Computed values

Pt7Cu [Fm-3m]
functional: rev-vdW-DF2
electronic density of states near the Fermi level (within about 0.4 eV): 1.181 states/eV per atom

Sr2Ir3PtGa4 [P-4m2], Si_Ga center (site 1 of 3), 1 in 16
functional: r²SCAN+SOC
electronic density of states near the Fermi level (within about 0.4 eV): 0.375 states/eV per atom